DFT results

At the r2SCAN meta-GGA level, interstitial B at the Σ7 (321)[-111] symmetric tilt grain boundary in CsCl-type NiAl (one solute atom per 0.92 nm²) (remark: not checked against measurements) shows a segregation energy from an interstitial site in bulk NiAl (negative if bound) (most stable site) of -2.81 eV.